crystal, space group, functional, remark, mixing enthalpy with respect to I-42m NaCd2GaO4 and I-42m NaZn2GaO4 [meV/atom]
GaCdZnNaO4, "I-4, No. 82", LDA (VWN), doubtful: it includes the strain energy of another functional's geometry, -6.889